Computed values

Within r2SCAN+U, MgCu₂₃O₂₄ (P-1) is found to have a shear modulus of 36 GPa and a Young's modulus of 97 GPa.
Fe₂RbSe₃ (Cmcm) was studied in r2SCAN meta-GGA, where its shear modulus equals 10 GPa and its Young's modulus equals 26 GPa.